Simulation summary

[DFT (LDA)] Al2Ag2Y (space group I4/mmm, tetragonal): energy of formation = -0.4 eV/atom
[DFT-PBEsol] AlCdCuS3 (space group Cm, monoclinic): energy of formation = -0.7 eV/atom